DFT results

r2SCAN+rVV10 gives the etch step (*Si)GeCl3 → *SiCl + GeCl2(g) (GeCl2 leaving; once the site has reacted with 2 Cl2; Ge in place of the reacting Si atom) on Si(100)-(2×1) passivated with one Cl per dimer atom (two per dimer) (1.18 nm² surface cell) (remark: includes the strain of a crowded layer) a length of the newly formed Si-Cl bond in the product of 2.05 angstrom.

r2SCAN+rVV10 predicts that the etch step (*O)3Si(CH3) + HCl(g) → (*O)2SiCl(CH3) + *OH (HCl breaking the Si-O back bond) on α-cristobalite SiO2(101) with 4.9 single silanols per nm² (1.63 nm² cell) has a length of the newly formed Si–Cl bond in the product of 2.09 angstrom and a length of the newly formed O–H bond in the product of 0.96 angstrom.